Simulation summary

At the r2SCAN on r2SCAN+rVV10 geometries level, intact adsorbed SiMe2(NMe2)2 on bare β-Si3N4 (0001) surface (adsorbate coverage of 0.67 per nm²) (remark: the surface is metastable, as it has a lower form; at best metastable, as a reacted form is lower) shows a ΔE_vac (adsorbate-covered minus adsorbate-free surface) of -1.43 eV.